Calculated properties

crystal, system, theory, remark, TS energy vs. gas-phase reactant [eV]
the reaction Rh(C2H4)2(acac)* → Rh(CH3C(O)CHC(CH2)O)(C2H4)2* + H* on Rh(211) precovered with 11.2 H per nm², "1.78 nm² cell, acac: acetylacetonate", optB88-vdW//rev-vdW-DF2, the same calculation in rev-vdW-DF2 missed its lab check on clean surfaces' barriers; any barrier to entering the layer is left out, -1.51